DFT results

(101)-oriented TiO2/HfO2 superlattice in the rutile structure, 1/3 cation-layer stacking, stress-free Pc structure, axes of the ideal rutile cell | DFT-PBEsol (remark: the same calculation in PBEsol on the r2SCAN+rVV10 structure missed its lab check) | optical permittivity along a 4.94 | optical permittivity along b 5.03 | optical permittivity along c 5.65
RP-phase Sr4Zr3O10, +2% biaxially strained (001) film, P21/c structure, axes as in the high-symmetry RP parent cell, a ≤ b | DFT-PBEsol (remark: the same calculation in PBEsol on the r2SCAN+rVV10 structure missed its lab check; the Ruddlesden-Popper cell can't hold tilts that may lower it) | optical permittivity along a 4.45 | optical permittivity along b 4.45 | optical permittivity along c 4.40
lutetium- and fluorine-doped TiO2 anatase (1 Lu in place of titanium and 1 F in place of oxygen in 16 formula units), stress-free orthorhombic cell (Pmm2), most stable ordering examined, axes of the anatase prototype with a ≤ b | DFT (LDA) (remark: the same calculation in PBEsol on the r2SCAN+rVV10 structure missed its lab check) | optical permittivity along a 6.35 | optical permittivity along b 6.58 | optical permittivity along c 5.96
CaTiO3/CaZrO3 superlattice (perovskite structure, (111) orientation), cation planes per layer: 3/1, stress: 0, space group: P21/c, axes: pseudocubic, a ≤ b ≤ c | DFT (LDA) (remark: the same calculation in PBEsol on the r2SCAN+rVV10 structure missed its lab check) | optical permittivity along a 5.81 | optical permittivity along b 5.83 | optical permittivity along c 5.83
perovskite BaZrO3 with 1 W for Zr and 1 Ba vacancy in 8 formula units, lowest arrangement found, stress-free, space group R3m, pseudocubic axes a ≤ b ≤ c | PBEsol on r2SCAN+rVV10 geometries (remark: this method missed its lab check) | optical permittivity along a 5.00 | optical permittivity along b 5.00 | optical permittivity along c 5.00
CaTiO3 perovskite with combined La_Ca and K_Ca substitution (1 and 1 per 8 f.u.), lowest arrangement found, stress-free, space group R3, pseudocubic axes a ≤ b ≤ c | PBEsol on r2SCAN+rVV10 geometries (remark: this method missed its lab check) | optical permittivity along a 6.00 | optical permittivity along b 6.00 | optical permittivity along c 6.00
Ruddlesden-Popper Sr5Ti4O13 supercell (2 f.u.) containing 2 K on the Sr sublattice and 2 Ta on the Ti sublattice, lowest-energy configuration found, zero stress, SG C2, ideal RP-cell axes a ≤ b | PBEsol on r2SCAN+rVV10 geometries (remark: this method missed its lab check) | optical permittivity along a 5.45 | optical permittivity along b 5.45 | optical permittivity along c 4.99
Cd-doped BaZrO3 perovskite (1 Cd replacing Ba per 8 f.u.), stress-relaxed, space-group Pm, pseudocubic cell edges a ≤ b ≤ c | PBEsol on r2SCAN+rVV10 geometries (remark: this method missed its lab check) | optical permittivity along a 4.99 | optical permittivity along b 5.08 | optical permittivity along c 4.96
Ruddlesden-Popper Sr4Ti3O10 with 2 K for Sr and 2 Ta for Ti in 2 formula units, lowest arrangement found, stress-free, space group C2, the ideal Ruddlesden-Popper cell's axes a ≤ b | DFT (LDA) (remark: the same calculation in PBEsol on the r2SCAN+rVV10 structure missed its lab check; the Ruddlesden-Popper cell can't hold tilts that may lower it) | optical permittivity along a 5.26 | optical permittivity along b 5.26 | optical permittivity along c 4.84
a (100) superlattice of anatase TiO2 and GeO2, 3 and 1 cation planes in turn, stress-free, space group Pmma, the ideal anatase cell's axes | DFT (LDA) (remark: the same calculation in PBEsol on the r2SCAN+rVV10 structure missed its lab check) | optical permittivity along a 6.08 | optical permittivity along b 6.09 | optical permittivity along c 5.75
TiO2:In,H (rutile, 1 In_Ti + 1 H_i in 16 f.u.), lowest-energy arrangement identified, zero stress, space group P1, ideal rutile cell setting with a ≤ b | DFT-PBEsol (remark: the same calculation in PBEsol on the r2SCAN+rVV10 structure missed its lab check; the rutile cell can't hold a distortion that may lower it) | optical permittivity along a 6.79 | optical permittivity along b 6.82 | optical permittivity along c 8.07
perovskite compound RbNbO3, stress-free, space group Amm2, pseudocubic axes a ≤ b ≤ c | DFT (LDA) (remark: the same calculation in PBEsol on the r2SCAN+rVV10 structure missed its lab check; the perovskite cell is probably only metastable; the structure is a saddle, not a minimum) | optical permittivity along a 6.21 | optical permittivity along b 5.50 | optical permittivity along c 5.50
TiO2:Lu,H (rutile, 1 Lu_Ti + 1 H_i in 16 f.u.), lowest-energy arrangement identified, zero stress, space group P1, ideal rutile cell setting with a ≤ b | DFT-PBEsol (remark: the same calculation in PBEsol on the r2SCAN+rVV10 structure missed its lab check; the rutile cell can't hold a distortion that may lower it) | optical permittivity along a 6.78 | optical permittivity along b 6.82 | optical permittivity along c 8.02